Computed values

r2SCAN+rVV10 gives ZrOSe(0001) surface (R$\bar{3}$m, No. 166) an ionization energy of 6.38 eV.

DFT (r2SCAN) gives MnFe$_{6}$Si (Pm$\bar{3}$, No. 200) a modulus of elasticity in shear of 76 GPa and a modulus of elasticity in tension of 195 GPa.